Computed values

r2SCAN+rVV10 on rescaled PBEsol geometries gives the B step (close-packed, with a triangular microfacet) on the (111) surface of Co in Fm-3m (unreconstructed, one layer high, from the vicinal (775) surface with terraces 13.4 Å wide) (remark: such dipoles came out smaller than the few measured ones) a step dipole moment per period (positive if it lowers the work function) of 0.217 D.